DFT results

Calculations on vacancy-assisted Pt migration in purple gold [Fm-3m] (starting from Pt on Al's site and a vacancy of Al, whose lowest pair has Pt moved to Au's site) with r2SCAN (remark: not checked against measurements; the host rearranges differently round the pair and the lone vacancy) yield a solute-vacancy binding energy (positive if they attract) of 0.92 eV.